MgBeSi2P4 (I-4), Pb substituting for Si (site 2 of 2), 1 in 10 | PBE0 | theoretical largest gap near EF 2.583 eV | theoretical HOMO-LUMO energy gap ΔEHL 2.583 eV
Zr2S3Te (C2/m), neutral Te vacancy, 36-atom cell | r2SCAN | theoretical largest gap near EF 0.573 eV | theoretical HOMO-LUMO energy gap ΔEHL 0.000 eV
Ga5AlP6 (P-4m2) | HSE06 | theoretical largest gap near EF 2.254 eV | theoretical HOMO-LUMO energy gap ΔEHL 2.254 eV
Mg2CdZn4O7 (Cm) | PBEsol | theoretical largest gap near EF 0.980 eV | theoretical HOMO-LUMO energy gap ΔEHL 0.980 eV
Na3NbS2Se2 (Fmm2), P_Se, 1 out of 8 | DD-RSH-CAM | theoretical largest gap near EF 1.413 eV | theoretical HOMO-LUMO energy gap ΔEHL 0.908 eV | total spin moment per cell 1 Bohr magnetons | largest single-site spin moment (m_max) 0.405 Bohr magnetons
In2S3 (R-3c), Ga_In, 1 out of 12 | HSE06 | theoretical largest gap near EF 1.429 eV | theoretical HOMO-LUMO energy gap ΔEHL 1.429 eV [observed: undoped In2S3 (I41/amd): band gap 2.1 eV]
ordered Mg0.5Zn1.5SiO4 (Imm2) | HSE06 | theoretical largest gap near EF 4.296 eV | theoretical HOMO-LUMO energy gap ΔEHL 4.296 eV
LaHCl2 (R3m), v_H⁰, 28-site supercell | HSE06+D3(BJ) | theoretical largest gap near EF 3.429 eV | theoretical HOMO-LUMO energy gap ΔEHL 1.621 eV | total spin moment per cell 1 Bohr magnetons | largest single-site spin moment (m_max) 0.068 Bohr magnetons
MgTl2Cl4 (C2/m), O substituting for Cl (2-fold site), 5% O | RS-DDH (remark: doubtful) | theoretical largest gap near EF 2.452 eV
chalcopyrite CuInS2 (I-42d) | r2SCAN+D4 | theoretical largest gap near EF 0.394 eV | theoretical HOMO-LUMO energy gap ΔEHL 0.394 eV [observed: band gap 1.5 eV (chalcopyrite, 298 K)]
K2CdAsH (P2_1/m), Cd_i⁰, 30-site supercell | r2SCAN | theoretical largest gap near EF 1.222 eV | theoretical HOMO-LUMO energy gap ΔEHL 1.222 eV
HgI2, isolated sheet | HSEsol | theoretical largest gap near EF 2.962 eV | theoretical HOMO-LUMO energy gap ΔEHL 2.962 eV
Mg3Pb3S4Se2 (C2) | HSE06 | theoretical largest gap near EF 1.826 eV | theoretical HOMO-LUMO energy gap ΔEHL 1.826 eV
stannite Cu2CdSnSe4 (I-42m), Ti_Sn, 1 out of 4 | HSE12s | theoretical largest gap near EF 1.257 eV | theoretical HOMO-LUMO energy gap ΔEHL 1.257 eV [observed: undoped Cu2CdSnSe4 (tetragonal, I-42m): band gap 0.89 eV]
ordered SnS0.75SeTe0.25 (Pm) | HSE06+D3(BJ) | theoretical largest gap near EF 0.273 eV | theoretical HOMO-LUMO energy gap ΔEHL 0.273 eV
Sr3GeSe4 (Pmn2_1) | LDA | theoretical largest gap near EF 1.879 eV | theoretical HOMO-LUMO energy gap ΔEHL 1.879 eV